Calculated properties

We ran r²SCAN on MnNiSi (No. 189) and found that its noncollinear stabilization energy relative to the most stable collinear configuration is 0.0 meV per magnetic atom, its stabilisation energy of non-collinear magnetic order at fixed crystal structure is 0.0 meV per magnetic atom, its energy gain of noncoplanar order over the lowest coplanar or collinear state is 0.0 meV per magnetic atom, its E(trial's own order) − E(lowest order found, collinear or not) is 0.0 meV per magnetic atom, its net moment per magnetic atom from an unconstrained noncollinear calculation is 3.27 Bohr magnetons and its magnetisation with non-collinear order allowed is 1.05 T.
When Ni₁₆CoSi₇O₃₂ (No. 8) is calculated with r2SCAN+U, the noncollinear stabilization energy relative to the most stable collinear configuration is 0.0 meV per magnetic atom, the stabilisation energy of non-collinear magnetic order at fixed crystal structure is 0.0 meV per magnetic atom, the energy gain of noncoplanar order over the lowest coplanar or collinear state is 0.0 meV per magnetic atom, the E(trial's own order) − E(lowest order found, collinear or not) is 0.0 meV per magnetic atom, the net moment per magnetic atom from an unconstrained noncollinear calculation is 0.00 Bohr magnetons and the magnetisation with non-collinear order allowed is 0.00 T.